{"formula": "2H-aluminum nitride", "xc": "HSE06@PBE", "calculated electronic band gap [eV]": 5.53, "measured": "band gap 6.2 eV (adamantine, 300 K)"}
{"formula": "ordered Hf₀.₅Zr₀.₅N", "sg": "C2/m", "xc": "r²SCAN+rVV10", "remark": "doubtful: it includes the strain energy of another functional's geometry", "formation energy per atom [eV atom⁻¹]": -2.07}
{"formula": "BiSbSe₂Te", "case": "freestanding sheet, two layers, parallel, Se over Te", "xc": "LDA", "ionization potential (IP) [eV]": 5.56}
{"formula": "HfZrCoP (hafnium zirconium cobalt phosphide)", "sg": "P-1", "case": "2 + 2 superlattice", "xc": "PBE", "avg. distance from Hf to its 7 NNs [Å]": 2.732}
{"formula": "IrPtCo2Si4", "sg": "Pm", "case": "1 + 1 superlattice", "xc": "PBE", "formation energy per atom [eV atom⁻¹]": -0.62}
{"formula": "ScInB2O6", "sg": "R32", "case": "2 + 2 superlattice", "xc": "MACE-MPA-0 (machine-learned potential)", "compression modulus [GPa]": 150}
{"formula": "Mn-Fe-Ni compound MnFeNi₂", "sg": "I-4m2", "xc": "PBEsol", "remark": "not the ground state", "formation energy per atom [eV atom⁻¹]": 0.05}
{"formula": "AgPt", "sg": "P4/mmm", "case": "1 + 1 superlattice", "xc": "LDA", "direction-averaged Drude plasma frequency [eV]": 6.926, "basal-plane Drude plasma energy ħω_p [eV]": 7.651, "c-axis unscreened plasma energy [eV]": 5.182, "directionally averaged resistivity–mean free path product [10⁻¹⁶ Ω m²]": 8.222, "in-plane ρ_0 × λ (⊥ c) [10⁻¹⁶ Ω m²]": 6.672, "ρ × λ parallel to the c axis [10⁻¹⁶ Ω m²]": 15.35}
{"formula": "Co-Pt-Pd-Ni compound Co₂Pt₃PdNi₂", "sg": "Pmm2", "xc": "PBE", "volume per atom [Å^3/atom]": 13.4}
{"formula": "TiSSe", "case": "freestanding sheet, two layers, parallel, Se over Ti", "xc": "r2SCAN", "D(E) averaged from about 0.2 eV below to about 0.2 eV above E_F [states/eV per atom]": 0.193}
{"formula": "Ni₂GeAl", "sg": "P4/mmm", "xc": "MACE-MPA-0 (machine-learned potential)", "remark": "doubtful: it relaxed to a cell whose proportions differ from the given one's by over 8%", "modulus of rigidity (Hill average) [GPa]": 38.66, "Young's modulus (Voigt–Reuss–Hill average) [GPa]": 107.1, "C11 [GPa]": 217.1, "C12 [GPa]": 101.7, "C13 [GPa]": 145.5, "C33 [GPa]": 181.5}
{"formula": "SnPbSSe", "sg": "P3m1", "case": "1 + 1 superlattice", "xc": "PBEsol", "volume per atom [Å^3/atom]": 26.8}